Simulation summary

| Compound | System | Method | Remark | Result |
|---|---|---|---|---|
| the gas-phase reaction ZnMe(OEt) → ZnMe(OH) + C2H4 | - | r2SCAN-D4//PBE0-D3(BJ) | not checked against measurements | reaction enthalpy at 298 K 56.3 kJ/mol |
| bare Cu(111) slab | Cl atom (bonded to Ga) of intact adsorbed GaCl, adsorbed at an areal density of 1.14/nm² | r2SCAN ΔSCF on r2SCAN+rVV10 geometries | not checked against measurements | core-level Cl 2p3/2 binding-energy shift (relative to Cl bonded to Ga in gaseous GaCl, after adding the adsorbate-free surface's work function) -1.58 eV; initial-state part of the Cl 2p3/2 shift (relative to Cl bonded to Ga in gaseous GaCl, after adding the adsorbate-free surface's work function) 0.68 eV; final-state (screening) part of the Cl 2p3/2 shift (relative to Cl bonded to Ga in gaseous GaCl, after adding the adsorbate-free surface's work function) -2.26 eV |
| gas-phase dissociative ionization e⁻ + RuCpH(CO) → RuCpH + CO⁺ + 2 e⁻ | - | r2SCAN-D4//ωB97X-D3(BJ) | not checked against measurements | thermochemical threshold energy at 0 K 16.37 eV |
| amorphous In-Ga-Zn oxide (In:Ga:Zn = 2:1:1) | O atom (of a hydroxyl; neighbours In at 2.15 Å (which has 5 O), In at 2.25 Å (5 O), In at 2.35 Å (4 O); H at 0.981 Å; 0.98 Å from the defect) at interstitial H (charge -1; as a hydroxyl; nearest metals In at 2.5 Å, In at 2.7 Å, Zn at 2.7 Å, In at 2.8 Å and Ga at 3.0 Å) | r2SCAN ΔSCF | a learned potential made the glass; metals trap two of the electrons, and in HSE06 such forms are almost never as stable as charge +1; includes a lasting rearrangement of the glass; without the cell's charged background, about 0.2 eV higher per unit of positive charge | core-level O 1s binding-energy shift (relative to its element's mean in the defect-free film) 1.68 eV |
| a-TiO2 with an OH site density of 4.1 sites/nm² | reaction [C6H5N]H* + Hf(NMe2)4 → [C6H5N]Hf(NMe2)3* + HNMe2 (Hf(NMe2)4 = tetrakis(dimethylamido)hafnium) at a full inhibitor layer of aniline (bound by aniline + OH* → C6H6N* + H2O; 2.7 per nm²), surface cell area 1.46 nm², p = 10 Pa | transition-state theory on rev-vdW-DF2//r2SCAN+rVV10 | not checked against measurements; one patch of a glass that a learned potential made; with estimated vibrations | log10 of the rate constant of the reaction from the adsorbed state in s⁻¹ (250 °C) -2.6 |
| Hf0.5Zr0.5O2 in the tetragonal P42/nmc structure with Ca replacing 3.12% of the cations, charge-balanced by vacancies on 1.56% of the O sites | film constrained in plane to the (001) net of the polar phase, biaxially strained by -3%, own lowest-energy orientation, alloy modeled by one Zr16Hf15CaO63 SQS | r2SCAN+rVV10 | - | effective coordination number of Ca 6.7; mean bond length of Ca 2.292 Å; effective coordination number of Hf 6.5; mean bond length of Hf 2.119 Å; effective coordination number of Zr 6.7; mean bond length of Zr 2.138 Å |
| a-SiO2 terminated by OH at an areal density of 4.1 nm⁻² | band of the O-H stretch of hydrogen-bonded OH bonded to Si (the 2nd highest in wavenumber of 3 such; one mode per cell) at the reacting site after the step O-H* + Hf(NEtMe)4 → O-Hf(NEtMe)3* + HNEtMe, simulation cell of 1.5 nm² | rev-vdW-DF2 | such values missed their lab check in r2SCAN+rVV10; one small patch, and a learned potential made the glass; the product may have lower forms | harmonic wavenumber 3186 cm-1 |
| Ir atom dissolved interstitially in amorphous Al2O3 | charge q = +1, EF − E_VBM = Eg/2, mean of the per-cell minimum-energy sites | r2SCAN+rVV10 on r2SCAN geometries | not checked against measurements; a learned potential made the glass; the glass settled further in some cells | solution energy (against bulk Ir) 4.02 eV; solution energy (against a free Ir atom) -3.56 eV |
| intermediate in the gas-phase ligand-exchange reaction Rh(CH2CHCH2)3 + AlCl3 → Rh(CH2CHCH2)2Cl + Al(CH2CHCH2)Cl2 | singlet state, old and new bonds both present | PBE0-D3(BJ)//ωB97X-D3(BJ) | not checked against measurements | enthalpy at 298 K relative to the separated reactants -101.4 kJ/mol |
| Mg-doped wurtzite BeO with Mg on 25% of cation sites | stress-free, Be36Mg12O48 SQS supercell, one configuration, monodomain | DFT (r2SCAN) | not checked against measurements | piezoelectric constant d33 6.2 pm/V; piezoelectric constant d31 -2.8 pm/V; piezoelectric constant d15 -1.7 pm/V; piezoelectric constant d33,f of a clamped film (along c) 4.12 pm/V |
| gas-phase ion-pair formation e⁻ + BH2(NMe2) → BH2⁺ + NMe2⁻ + e⁻ | - | r2SCAN-D4//ωB97X-D3(BJ) | not checked against measurements | thermochemical threshold energy at 0 K 13.47 eV |
| corundum (alumina) | Al-site Ge neighboring H in an interstitial position (Ge_{Al}–H_{i}), charge +1, spin 1/2, about C1 symmetry, nucleus: O with 3 Al at 1.84 to 1.96 Å and 1 Ge at 1.94 Å, 1.94 Å from the atom with the most spin | hybrid DFT (HSE06) | this charge is never the stable one | principal ¹⁷O hyperfine value (smallest in size) -123 MHz; principal ¹⁷O hyperfine value (middle in size) -123 MHz; principal ¹⁷O hyperfine value (largest in size) -185 MHz; core-polarization part of the isotropic ¹⁷O hyperfine coupling 14.9 MHz |